{"formula": "YAsSe", "sg": "I4/mmm", "xc": "r2SCAN", "electric field gradient (EFG) Vzz at yttrium nuclei [×10²¹ V/m²]": 3.07, "asymmetry parameter of the electric field gradient at Y": 0.00, "electric field gradient (EFG) Vzz at arsenic nuclei [×10²¹ V/m²]": -33.4, "asymmetry parameter of the electric field gradient at As": 0.16, "absolute value of eQV_zz/h at the arsenic nucleus [MHz]": 251, "highest-frequency As NQR line [MHz]": 126}
{"formula": "tetragonal SrSn2Sb", "sg": "P4/mmm", "xc": "r2SCAN+rVV10", "electric field gradient (EFG) Vzz at antimony nuclei [×10²¹ V/m²]": 26.9, "asymmetry parameter of the electric field gradient at Sb": 0.00, "absolute value of eQV_zz/h at the antimony nucleus [MHz]": 353, "highest-frequency Sb NQR line [MHz]": 106}
{"formula": "monoclinic PtSc4Se2S", "sg": "P2/m", "xc": "r2SCAN", "electric field gradient (EFG) Vzz at sulfur nuclei [×10²¹ V/m²]": -1.01, "asymmetry parameter of the electric field gradient at S": 0.55, "absolute value of eQV_zz/h at the sulfur nucleus [MHz]": 1.69, "highest-frequency S NQR line [MHz]": 0.888}
{"formula": "Cs2KCl3", "sg": "P-3m1", "xc": "r2SCAN+rVV10", "electric field gradient (EFG) Vzz at cesium nuclei [×10²¹ V/m²]": -4.18, "asymmetry parameter of the electric field gradient at Cs": 0.00, "absolute value of eQV_zz/h at the cesium nucleus [MHz]": 0.347, "highest-frequency Cs NQR line [MHz]": 0.074, "electric field gradient (EFG) Vzz at potassium nuclei [×10²¹ V/m²]": 1.02, "asymmetry parameter of the electric field gradient at K": 0.00}
{"formula": "tetragonal Hf2Rh3In", "sg": "P4/mmm", "xc": "r2SCAN", "electric field gradient (EFG) Vzz at hafnium nuclei [×10²¹ V/m²]": 6.02, "asymmetry parameter of the electric field gradient at Hf": 0.00, "absolute value of eQV_zz/h at the hafnium nucleus [MHz]": 490, "highest-frequency Hf NQR line [MHz]": 105, "electric field gradient (EFG) Vzz at indium nuclei [×10²¹ V/m²]": -4.60, "asymmetry parameter of the electric field gradient at In": 0.00}
{"formula": "monoclinic Ba2Ag3Sb5", "sg": "C2/c", "xc": "r2SCAN+rVV10", "electric field gradient (EFG) Vzz at barium nuclei [×10²¹ V/m²]": -1.68, "asymmetry parameter of the electric field gradient at Ba": 0.17, "absolute value of eQV_zz/h at the barium nucleus [MHz]": 9.58, "highest-frequency Ba NQR line [MHz]": 4.81}
{"formula": "orthorhombic SrYPd2Al4", "sg": "Amm2", "xc": "r2SCAN", "electric field gradient (EFG) Vzz at strontium nuclei [×10²¹ V/m²]": -5.70, "asymmetry parameter of the electric field gradient at Sr": 0.78, "absolute value of eQV_zz/h at the strontium nucleus [MHz]": 42.1, "highest-frequency Sr NQR line [MHz]": 6.65, "electric field gradient (EFG) Vzz at yttrium nuclei [×10²¹ V/m²]": -8.48, "asymmetry parameter of the electric field gradient at Y": 0.88}
{"formula": "orthorhombic MgFeGe", "sg": "Pnma", "xc": "r2SCAN", "electric field gradient (EFG) Vzz at magnesium nuclei [×10²¹ V/m²]": 0.76, "asymmetry parameter of the electric field gradient at Mg": 0.78, "absolute value of eQV_zz/h at the magnesium nucleus [MHz]": 3.68, "highest-frequency Mg NQR line [MHz]": 1.01, "electric field gradient (EFG) Vzz at iron nuclei [×10²¹ V/m²]": -3.39, "asymmetry parameter of the electric field gradient at Fe": 0.60}
{"formula": "rhombohedral Ra2AmSbO6", "sg": "R-3m", "xc": "r2SCAN", "electric field gradient (EFG) Vzz at oxygen nuclei [×10²¹ V/m²]": 7.18, "asymmetry parameter of the electric field gradient at O": 0.04, "absolute value of eQV_zz/h at the oxygen nucleus [MHz]": 4.45, "highest-frequency O NQR line [MHz]": 1.33}
{"formula": "La3ZnSn", "sg": "C2/m", "xc": "r2SCAN", "electric field gradient (EFG) Vzz at zinc nuclei [×10²¹ V/m²]": 4.32, "asymmetry parameter of the electric field gradient at Zn": 0.42, "absolute value of eQV_zz/h at the zinc nucleus [MHz]": 12.8, "highest-frequency Zn NQR line [MHz]": 3.70, "electric field gradient (EFG) Vzz at tin nuclei [×10²¹ V/m²]": 8.78, "asymmetry parameter of the electric field gradient at Sn": 0.01}
{"formula": "orthorhombic BaYCuTe3", "sg": "Cmcm", "xc": "r2SCAN+rVV10", "electric field gradient (EFG) Vzz at copper nuclei [×10²¹ V/m²]": -0.60, "asymmetry parameter of the electric field gradient at Cu": 0.89, "absolute value of eQV_zz/h at the copper nucleus [MHz]": 3.21, "highest-frequency Cu NQR line [MHz]": 1.81}
{"formula": "monoclinic LiWO3", "sg": "C2/m", "xc": "r2SCAN+U", "electric field gradient (EFG) Vzz at lithium nuclei [×10²¹ V/m²]": 0.075, "asymmetry parameter of the electric field gradient at Li": 0.21, "absolute value of eQV_zz/h at the lithium nucleus [MHz]": 0.072, "highest-frequency Li NQR line [MHz]": 0.036, "electric field gradient (EFG) Vzz at tungsten nuclei [×10²¹ V/m²]": -10.1, "asymmetry parameter of the electric field gradient at W": 0.07}
{"formula": "tetragonal CaFe2AsP", "sg": "I4mm", "xc": "r2SCAN", "electric field gradient (EFG) Vzz at calcium nuclei [×10²¹ V/m²]": 0.55, "asymmetry parameter of the electric field gradient at Ca": 1, "absolute value of eQV_zz/h at the calcium nucleus [MHz]": 0.539, "highest-frequency Ca NQR line [MHz]": 0.103, "electric field gradient (EFG) Vzz at iron nuclei [×10²¹ V/m²]": 2.98, "asymmetry parameter of the electric field gradient at Fe": 0.77}
{"formula": "CeZnPO", "sg": "R-3m", "xc": "r2SCAN", "electric field gradient (EFG) Vzz at oxygen nuclei [×10²¹ V/m²]": -1.02, "asymmetry parameter of the electric field gradient at O": 0.00, "absolute value of eQV_zz/h at the oxygen nucleus [MHz]": 0.631, "highest-frequency O NQR line [MHz]": 0.189}
{"formula": "orthorhombic Tb5Ni2In4", "sg": "Pbam", "xc": "r2SCAN", "electric field gradient (EFG) Vzz at nickel nuclei [×10²¹ V/m²]": 6.26, "asymmetry parameter of the electric field gradient at Ni": 0.39, "absolute value of eQV_zz/h at the nickel nucleus [MHz]": 24.5, "highest-frequency Ni NQR line [MHz]": 12.6}
{"formula": "rhombohedral MgRh3Ge7", "sg": "R-3c", "xc": "r2SCAN", "electric field gradient (EFG) Vzz at magnesium nuclei [×10²¹ V/m²]": 0.47, "asymmetry parameter of the electric field gradient at Mg": 0.00, "absolute value of eQV_zz/h at the magnesium nucleus [MHz]": 2.24, "highest-frequency Mg NQR line [MHz]": 0.672, "electric field gradient (EFG) Vzz at rhodium nuclei [×10²¹ V/m²]": -1.31, "asymmetry parameter of the electric field gradient at Rh": 0.88}